First-principles data

Calculations on the F_i–H_i complex in monoclinic HfO2 (charge 0, C1 symmetry, local vibrational mode: the 2nd highest of 2, a bend or wag of H across its bond to O) with HSE06 at r2SCAN's lattice yield a harmonic frequency ω of 947 cm⁻¹.
With optB86b-vdW, we obtain for two-layer SnS2 with antiparallel alignment and atomic planes ordered AbC AcB from bottom to top (at +2% biaxial strain, sites lettered from the bottom, anions in capitals) (remark: not checked against measurements) a dipole potential step (upper vacuum relative to lower vacuum) of 25.1 mV, a rigid-layer shear (C) mode frequency of 21.6 cm⁻¹, a rigid-layer compressional mode frequency of 32.8 cm⁻¹ and an interlayer electrostatic potential difference (top minus bottom, averaged over each layer's atoms) of 25.1 mV.
With HSE06 ΔSCF on r2SCAN+rVV10 geometries, we obtain for a C atom (in C6H16NSi; bonded to 3 H and C; one of 4 alike) of reacted SiH3(NiPr2) (split into C6H16NSi (on O) and H (on Si)) on SiO2 (amorphous, 4.1 surface OH per nm²) (coverage 0.69 per nm²) (remark: not checked against measurements; one small patch, and a learned potential made the glass; the surface is metastable, as it has a lower form; other products may be lower) a C 1s core-electron binding energy shift (ΔCEBE) relative to C bound to 3 H and C in an isolated SiH3(NiPr2) molecule of -0.19 eV.
Calculations on Th3P4-type La3Te4 (r2SCAN structure) with HSE06 + Boltzmann transport with a constant mean free path (remark: the same calculation in r2SCAN missed its lab check; without dispersion, so weakly bound layers or chains may lie too far apart) yield an ordinary RH at 295 K (low-field limit, negative if electron-like) of -14.2 ×10⁻¹⁰ m³/C.
Calculations on an O atom (bonded to 4 Zn; 2.90 Å from the defect) at interstitial H (charge +1; as a hydroxyl; nearest metals Zn at 2.3 Å, Zn at 2.4 Å, Zn at 2.5 Å, Zn at 2.6 Å and In at 2.7 Å) in amorphous In-Ga-Zn-O (In:Ga:Zn = 1:1:4) with HSE06 on r2SCAN geometries (remark: such values missed their lab check; a learned potential made the glass; the sign means little, as η is near 1) yield a ¹⁷O C_Q of -1.76 MHz.
With DFT (r2SCAN), we obtain for O-vacancy defect near the interface of an amorphous La2O3 film on amorphous HfO2 (3.5 Å into the amorphous La2O3 from interface 2, at a site bonded to 4 La) (remark: one site in one model; a lower electronic state wasn't relaxed; a nearby site is lower; a lower state of another sort isn't counted; includes a wider rearrangement of the stack; not converged with the cell's size; a lower structure may be missing; the same calculation in HSE06 missed its lab check) an effective U for charge state +1 of 0.24 eV.
With scalar-relativistic CCSD(T), we obtain for an isolated pair of neutral Cu and Sr atoms (lowest electronic state found, head-on collision, by centre-of-mass energy) (remark: not checked against measurements) a r_min at 1 eV of 2.013 angstrom, a r_min at 3 eV of 1.829 angstrom, a r_min at 10 eV of 1.558 angstrom, a r_min at 300 eV of 0.807 angstrom, a r_min at 1000 eV of 0.600 angstrom and a r_min at 3000 eV of 0.4171 angstrom.
Calculations on cyclo[C(CH(CH3)2)CH2CH2CH(CH3)CHCH](ads) → cyclo[C(CH(CH3)2)CH2CH2C(CH3)CHCH](ads) + H(ads) on Ru(10-11) with harmonic transition-state theory on rev-vdW-DF2 (remark: this method missed its lab check on barriers) yield a 200 °C forward rate constant, log10(k/s⁻¹) of 12.8, a 300 °C forward rate constant, log10(k/s⁻¹) of 12.9, a 400 °C forward rate constant, log10(k/s⁻¹) of 13.0 and a log10 of the reverse reaction rate per site in s⁻¹ at unit coverages and 300 °C of 6.8.
With HSE06 on r2SCAN geometries, we obtain for an In atom (bonded to 5 O; 2.72 Å from the defect) at interstitial H (charge +1; as a hydroxyl; nearest metals In at 2.5 Å, In at 2.6 Å, In at 2.7 Å, In at 2.9 Å and In at 3.0 Å) in amorphous indium zinc oxide with an atomic In:Zn ratio of 5:1 (remark: such values missed their lab check, which had only other elements; a learned potential made the glass) a nuclear quadrupole interaction constant C_Q(¹¹⁵In) of 252 MHz.
Calculations on Sn:ZrO2, monoclinic P21/c, with Sn on 6.25% of cation sites and uncompensated V_O on 3.12% of O sites (stress-free, one quasi-random Zr30Sn2O62 cell) with hybrid DFT (HSE06) (remark: not checked against measurements) yield a theoretical band-gap energy (counting any defect levels) of 3.40 eV.
Calculations on the gas-phase reaction HfCpCl3 + C6H5OH → Hf(OC6H5)CpCl2 + HCl (second reactant: a molecular model of a phenolic hydroxyl; surface modeled: an oxidised carbon mask, or a resist) with ωB97X-D3(BJ) yield a length of the newly formed Hf–O bond in the first product of 1.93 angstrom, a Mayer's bond order for the new hafnium-oxygen bond in the first-listed product of 1.05, a Hf Hirshfeld charge (first product) of 0.62 e, a H–Cl internuclear separation for the new bond in the second-listed product of 1.28 angstrom and a Mayer bond order of the new H-Cl bond in the second product of 0.99.
With r2SCAN+rVV10, we obtain for wurtzite-structure AlN containing 8.33 at.% calcium and 8.33 at.% zirconium relative to total cations ((0001) film at +1% biaxial strain, one quasi-random Al40Ca4Zr4N48 cell) a density ρ of 3.464 g cm⁻³, an effective polar optical phonon frequency in the plane normal to c of 598 cm⁻¹ and an ω_eff,∥ of the polar phonons (∥ c) of 522 cm⁻¹.
With HSE06-D3//r2SCAN+rVV10, we obtain for AlMe2Cl adsorbed on bare monoclinic ZrO2(001) (coverage 0.93 per nm², intact) (remark: not checked against measurements; counts from the monomer, though the vapour can be largely dimers; the surface is metastable, as it has a lower form; at best metastable, as a reacted form is lower in r2SCAN+rVV10; a bond of the surface opens) an adsorption energy E_ads (negative = exothermic) of -3.52 eV.
With ωB97M(2)//PBE0-D3(BJ), we obtain for the gas-phase reaction GaH3 → GaH + H2 (remark: not checked against measurements) a ΔH_298K for the reaction of 74.2 kJ/mol.
Calculations on a free-standing 1.15 nm thick (111) film of Nb (space group Im-3m) (12 atomic layers) with RPBE on rescaled r2SCAN geometries (remark: not checked against measurements) yield a formation energy per atom relative to the parent bulk crystal at 0 K of 0.436 eV atom⁻¹ and an excess energy per unit nominal surface area at 0 K of 2.17 J/m².
With DFT (r2SCAN), we obtain for a Zn atom (bonded to 4 O; 3.06 Å from the defect) at an O vacancy (charge +2; the missing O was bonded to 1 In, 1 Ga and 1 Zn; nearest metals In at 2.2 Å, Zn at 2.2 Å, Ga at 2.8 Å, Zn at 3.1 Å and In at 3.5 Å) in low-density amorphous InGaZnO4 (5.24 g/cm³) (remark: such values missed their lab check; a learned potential made the glass; includes a lasting rearrangement of the glass; the sign means little, as η is near 1) a C_Q(⁶⁷Zn) of -23.5 MHz and an electric field gradient asymmetry parameter of 0.95.
With one-shot HSE06 on r2SCAN+rVV10 orbitals and geometries, we obtain for an isolated slab of 5 cation layers cleaved from bulk α-Al2O3 (corundum, R-3c) along the (0001) plane (indexed on a 4.8 × 4.8 × 13.0 Å cell, bare) (remark: not checked against measurements; the k-mesh can miss a band edge) an ionization energy averaged over both surfaces of 7.45 eV, an electron affinity averaged over both surfaces of 1.23 eV and a theoretical band-gap energy (counting any surface states) of 6.21 eV.
With HSE06 + Boltzmann transport with a constant mean free path, we obtain for hexagonal Pd2As (r2SCAN structure) (remark: the same calculation in r2SCAN missed its lab check) an apparent charge-carrier density from the modulus of the mean Hall constant at 295 K of 32.0 ×10²² cm⁻³ and a Hall mobility per nm of mean free path at 295 K of 0.131 cm2/V·s.
Calculations on Cu adatom on CuAl(20-1) (C2/m, Al/Cu-terminated) (top atoms shifted to the lowest form found in the cut's own cell, cell with β = 125°) with r2SCAN + transition-state theory with r2SCAN vibrations (remark: this method missed its lab check on pure metals' adatoms; this form of the face wouldn't be stable in equilibrium) yield a lg D_defect (D in cm²/s, 300 °C, ⊥ [0-10]) of -12.5, a log10(δD_s / cm³ s⁻¹) at 100 °C across [0-10], stoichiometric crystal of -36.0, a log10(δD_s / cm³ s⁻¹) at 300 °C across [0-10], stoichiometric crystal of -26.3 and a log10(δD_s / cm³ s⁻¹) at 400 °C across [0-10], stoichiometric crystal of -23.6.
With r2SCAN+rVV10, we obtain for the reaction BH* → B* + H* (decomposition of an adsorbed fragment; the group's H moves to a surface Ge atom that is three or more bonds from its site) bridging neighbouring atoms of two dimers in one row (Ge and Ge) on Ge-terminated Si(001)-(2×1), clean apart from the reaction site, with Ge as the top atomic layer (2.36 nm² cell) (remark: the reference surface relaxed to a lower form; the surface rearranged as it relaxed) a zero-point energy correction to the activation energy of -0.13 eV.
With HSE06 on r2SCAN+rVV10 geometries, we obtain for polar orthorhombic (Pca2_1) ZrO2, Y on 3.12% of cation sites, Ga on 3.12% of cation sites, compensating O vacancies on 1.56% of O sites (stress-free, one quasi-random Zr30YGaO63 cell, lowest unconstrained path found for polarization reversal in 32 formula units) (remark: not checked against measurements; its saddle is one of uniform reversal) a transition-state energy for polarization switching, relative to the initial polar state of 23.0 meV per formula unit.
With PBEsol on HSE06 geometries, we obtain for interstitial H (charge +1; 1.7 Å into the amorphous SiO2 from the interface; nearest its centre are H at 0.0 Å, O at 1.0 Å and Si at 2.3 Å) in a stack of a-HfO2 on a-SiO2 (remark: atoms' shifts narrowly missed their lab check; one small model of the interface) a change in initial-state O 1s binding energy caused by the defect at one atom 2.8 Å from its centre of 0.36 eV, a change in initial-state Si 2p binding energy caused by the defect at one atom 2.9 Å from its centre of 0.47 eV, a change in initial-state Si 2p binding energy caused by the defect at one atom 3.0 Å from its centre of 0.38 eV, a change in initial-state O 1s binding energy caused by the defect at one atom 3.1 Å from its centre of 0.23 eV, a defect-induced O 1s core-level binding energy shift (initial-state approximation, single atom at 3.2 Å from the defect centre, lower-valued of 2 groups there) of 0.24 eV and a defect-induced ΔEB(O 1s) (initial state, one atom 3.2 Å from the defect center, higher of 2 distinct values there) of 0.45 eV.
Calculations on zinc blende GaN co-doped with 4.17% Zn and 4.17% Si on the cation sites (stress-free, one quasi-random Ga44Zn2Si2N48 cell) with r2SCAN+rVV10 yield an effective number of nearest neighbors of Ga of 4.0, a mean bond length at Ga sites of 1.942 angstrom, an effective number of nearest neighbors of Si of 4.0, a mean bond length at Si sites of 1.774 angstrom, an effective number of nearest neighbors of Zn of 4.0 and a mean bond length at Zn sites of 2.009 angstrom.
With DFT (r2SCAN), we obtain for P substituting for Rh at the Σ3 (112)[1-10] symmetric tilt grain boundary in CsCl-type RhAl (substituting on the most compressed Rh site, one solute atom per 0.87 nm²) (remark: not checked against measurements) a segregation energy from substitutional solution in the RhAl bulk (negative when the solute is bound) of -0.43 eV.